Calculated properties

* α-Al2O3 (R-3c), carbon–fluorine defect pair (C_O–F_O), charge +1, spin 1, about C1 symmetry, nucleus: O with 4 Al at 1.84 to 2.01 Å, 2.73 Å from the atom with the most spin: r²SCAN on HSE06 geometries (remark: the ground state is unsure) eQV_zz/h at the ¹⁷O nucleus 2.28 MHz, integrated spin magnetization in the atom's Voronoi volume 0.046 electrons